Simulation summary

We ran r2SCAN on MgV4Se8 (F-43m) and found that its depth of absorption at 30.4 nm by TDDFT is 110.2 nm, its depth of absorption at 58.4 nm by TDDFT is 18.5 nm, its reflectance at 30.4 nm by TDDFT is 0.08 % and its reflectance at 58.4 nm by TDDFT is 10.4 %.

When Pd₅SnP (P4/mmm) is calculated with r2SCAN, the depth of absorption at 30.4 nm by TDDFT is 9.7 nm, the depth of absorption at 58.4 nm by TDDFT is 8.2 nm, the reflectance at 30.4 nm by TDDFT is 1.99 % and the reflectance at 58.4 nm by TDDFT is 11.7 %.

We ran r2SCAN on NbRhSb (F-43m) and found that its depth of absorption at 30.4 nm by TDDFT is 9.9 nm, its depth of absorption at 58.4 nm by TDDFT is 14.1 nm, its reflectance at 30.4 nm by TDDFT is 1.71 % and its reflectance at 58.4 nm by TDDFT is 10.06 %.

When MgAl₂Si₂ (P3̄m1) is calculated with r2SCAN, the depth of absorption at 30.4 nm by TDDFT is 487.1 nm, the depth of absorption at 58.4 nm by TDDFT is 193.2 nm, the reflectance at 30.4 nm by TDDFT is 0.09 %, the reflectance at 58.4 nm by TDDFT is 2.8 % and the depth of absorption at 30.4 nm over that at 58.4 nm is 2.5.

We ran r2SCAN on HfMoP (P-62m) and found that its depth of absorption at 30.4 nm by TDDFT is 7.9 nm, its depth of absorption at 58.4 nm by TDDFT is 9.8 nm, its reflectance at 30.4 nm by TDDFT is 2.61 % and its reflectance at 58.4 nm by TDDFT is 35.4 %.

When La₁₁V₄O₂₆ (P1̄) is calculated with r2SCAN, the depth of absorption at 30.4 nm by TDDFT is 21.5 nm, the depth of absorption at 58.4 nm by TDDFT is 9.9 nm, the reflectance at 30.4 nm by TDDFT is 1.35 % and the reflectance at 58.4 nm by TDDFT is 5 %.

We ran r2SCAN on Ti5Si3C (P63/mcm) and found that its depth of absorption at 30.4 nm by TDDFT is 11.3 nm, its depth of absorption at 58.4 nm by TDDFT is 24.5 nm, its reflectance at 30.4 nm by TDDFT is 1.13 % and its reflectance at 58.4 nm by TDDFT is 12.2 %.

We ran r2SCAN on LaAgAl6 (P4/mmm) and found that its depth of absorption at 30.4 nm by TDDFT is 56.2 nm, its depth of absorption at 58.4 nm by TDDFT is 28.5 nm, its reflectance at 30.4 nm by TDDFT is 0.27 % and its reflectance at 58.4 nm by TDDFT is 1.6 %.

We ran r2SCAN on YRh₃Si₂ (Imma) and found that its depth of absorption at 30.4 nm by TDDFT is 14.7 nm, its depth of absorption at 58.4 nm by TDDFT is 11.3 nm, its reflectance at 30.4 nm by TDDFT is 1.76 %, its reflectance at 58.4 nm by TDDFT is 9 % and its depth of absorption at 30.4 nm over that at 58.4 nm is 1.31.

We ran r2SCAN on TiMoN₂ (P6₃/mmc) and found that its depth of absorption at 30.4 nm by TDDFT is 9.9 nm, its depth of absorption at 58.4 nm by TDDFT is 5.2 nm, its reflectance at 30.4 nm by TDDFT is 1.45 % and its reflectance at 58.4 nm by TDDFT is 21.3 %.

We ran r2SCAN on NdB (Cmcm) and found that its depth of absorption at 30.4 nm by TDDFT is 30.3 nm, its depth of absorption at 58.4 nm by TDDFT is 14.3 nm, its reflectance at 30.4 nm by TDDFT is 1.33 % and its reflectance at 58.4 nm by TDDFT is 2.83 %.

We ran r2SCAN on Zr₂CN (R3̄m) and found that its depth of absorption at 30.4 nm by TDDFT is 6.8 nm, its depth of absorption at 58.4 nm by TDDFT is 9.9 nm, its reflectance at 30.4 nm by TDDFT is 8.04 % and its reflectance at 58.4 nm by TDDFT is 20.5 %.

We ran r2SCAN on YbC6 (P63/mmc) and found that its depth of absorption at 30.4 nm by TDDFT is 14.4 nm, its depth of absorption at 58.4 nm by TDDFT is 7.1 nm, its reflectance at 30.4 nm by TDDFT is 2.36 % and its reflectance at 58.4 nm by TDDFT is 15.7 %.

When CaTcO₃ (Pnma) is calculated with r2SCAN, the depth of absorption at 30.4 nm by TDDFT is 10.9 nm, the depth of absorption at 58.4 nm by TDDFT is 7.9 nm, the reflectance at 30.4 nm by TDDFT is 2.34 % and the reflectance at 58.4 nm by TDDFT is 7.8 %.

When LiIrAl₂ (Fm3̄m) is calculated with r2SCAN, the depth of absorption at 30.4 nm by TDDFT is 27.0 nm, the depth of absorption at 58.4 nm by TDDFT is 21.9 nm, the reflectance at 30.4 nm by TDDFT is 0.59 % and the reflectance at 58.4 nm by TDDFT is 8.5 %.

When Li₂CdAl (Pmma) is calculated with r2SCAN, the depth of absorption at 30.4 nm by TDDFT is 40.2 nm, the depth of absorption at 58.4 nm by TDDFT is 40.9 nm, the reflectance at 30.4 nm by TDDFT is 0.10 % and the reflectance at 58.4 nm by TDDFT is 0.72 %.